Simulation summary

At the hybrid DFT (HSE06) level, γ-germanium(II) selenide (remark: doubtful: it includes the strain energy of another functional's geometry) shows a heat of formation of -0.2 eV atom⁻¹. Experimentally, GeSe (Pnma) has a formation enthalpy of -50.3 kJ/mol (298.15 K).

According to r²SCAN+D3(BJ), ZnMgSi2As4 [Pc, #7] (remark: doubtful: it includes the strain energy of another functional's geometry) has a heat of formation of -0.3 eV atom⁻¹.

At the rVV10 level, AgMgSr2 [P4mm, #99] shows a heat of formation of -0.1 eV atom⁻¹.

According to DFT (PBEsol), Sn7S2Se2Te3 [C2/m] has a heat of formation of -0.4 eV atom⁻¹.

At the MACE-MPA-0 (machine-learned potential) level, ruthenium(IV) sulfide (RuS2) [P4_2/mnm, #136] shows a heat of formation of -0.3 eV atom⁻¹. In experiments on RuS2 (Pa-3), the formation enthalpy is -48.1 kcal/mol (298 K).

At the DFT (PBEsol) level, dicobalt silicide (Co2Si) [P-62m, #189] shows a heat of formation of -0.4 eV atom⁻¹. As measured, Co2Si (Pnma) has a formation enthalpy of -27.6 kcal/mol (298 K, listed as formation energy).

At the DFT (r2SCAN) level, HfTa2O7 [Pa-3] shows a heat of formation of -3.2 eV atom⁻¹.

At the PBEsol+D3 level, MgSF [C2/m, #12] shows a heat of formation of -2.1 eV atom⁻¹.

According to MACE-MPA-0 (machine-learned potential), Al3CuTi4 [P4/mmm, #123] has a heat of formation of -0.3 eV atom⁻¹.

At the DFT (PBEsol) level, InSrP [P3m1, #156] shows a heat of formation of -0.7 eV atom⁻¹.

At the mBEEF level, CaCdAl8O14 [C2] shows a heat of formation of -3.2 eV atom⁻¹.

According to DFT (r2SCAN), CdZn3Mg2Se4Te2 [Cm, #8] has a heat of formation of -0.9 eV atom⁻¹.

At the PET-OMat-S (machine-learned potential) level, Pb4GeSn3 [Cm, #8] shows a heat of formation of 0.2 eV atom⁻¹.

According to rVV10, PbAlTe3 [P-31m, #162] has a heat of formation of -0.1 eV atom⁻¹.

According to MS2, BiKSSe [R3m, #160] (remark: doubtful: it includes the strain energy of another functional's geometry) has a heat of formation of -0.8 eV atom⁻¹.

At the SevenNet-l3i5 (machine-learned potential) level, Hf2CN [I4_1/amd, #141] shows a heat of formation of -1.5 eV atom⁻¹.

At the DFT (LDA) level, CSi2 [I4_1/amd, #141] shows a heat of formation of 0.2 eV atom⁻¹.

At the hybrid DFT (HSE06) level, Pb3SiGe4 [Amm2, #38] shows a heat of formation of 0.3 eV atom⁻¹.

At the DFT (PBEsol) level, AlZnAu4Zr2 [P-3m1, #164] shows a heat of formation of -0.5 eV atom⁻¹.

At the MACE-MPA-0+D3(BJ) (machine-learned potential) level, CdLiCsSe2 [I-4m2, #119] shows a heat of formation of -1.1 eV atom⁻¹.

According to DFT (LDA), KCdTlCl6 [P312] (remark: doubtful: it relaxed to a cell whose proportions differ from the given one's by over 8%) has a heat of formation of -1.3 eV atom⁻¹.

According to DFT (PBEsol), VTi4ZrN6 [R3, #146] has a heat of formation of -1.7 eV atom⁻¹.

According to RPA@r²SCAN, InRu2Ti [Fm-3m, #225] has a heat of formation of -0.4 eV atom⁻¹.

According to DFT (r2SCAN), AlKS3 [Cmc2_1, #36] has a heat of formation of -0.9 eV atom⁻¹.